Sr$_{2}$NCl (space group P6$_{3}$/mmc) by DD-RSH-CAM → theoretical band gap E$_{g}$ 3.6 eV
MgScAg$_{4}$ (space group F$\bar{4}$3m) by r2SCAN → theoretical band gap E$_{g}$ 0.0 eV
Na$_{3}$In$_{3}$SeS$_{5}$ (space group P31m), at 1.5 GPa by GW (G₀W₀@HSE06) → theoretical band gap E$_{g}$ 3.4 eV
delafossite YCuO$_{2}$ (space group R$\bar{3}$m) by r²SCAN+D3(BJ) → theoretical band gap E$_{g}$ 2.9 eV [measured: YCuO2 (phase not stated): optical gap = 3.5 eV]
BaCaNi (space group P21/m) by HISS → theoretical band gap E$_{g}$ 0.0 eV
MgAl$_{2}$O$_{4}$ spinel by PBEsol+D3(BJ) → theoretical band gap E$_{g}$ 5.3 eV
Sn$_{2}$ZrF$_{8}$ (space group C2/m), -2.4% biaxial strain in the (001) plane by HSE06 → theoretical band gap E$_{g}$ 4.8 eV
Zr$_{2}$Ir$_{3}$Cd$_{2}$ (space group R$\bar{3}$m), +1.2% uniaxial strain along [1-100] by HSEsol → theoretical band gap E$_{g}$ 0.0 eV